First-principles data

Calculations on WCr10 (C2/m) with r2SCAN meta-GGA yield a mass density of 9.006 g/cm^3, a mean nearest-neighbour (NN) spacing of 2.453 Å, a unit-cell parameter a of 9.054 Å, a unit-cell parameter b of 2.874 Å, a unit-cell parameter c of 10.34 Å and a conventional-cell β of 105.2 degrees.

Calculations on orthorhombic Mg3MnO4 (Cmmm, #65) with HSE06 hybrid DFT (remark: not the ground state; doubtful) yield a hole conductivity effective mass (directional harmonic mean) of 1.606 mₑ.

With v2-sregTM, we obtain for BaMg2Hg3O6 (C2/m) a hole conductivity effective mass (directional harmonic mean) of 2.663 mₑ.

Calculations on trigonal Rb2LiCrH6 (P-3m1, #164) with mTASK yield a net spin moment of 0.30 μB/atom.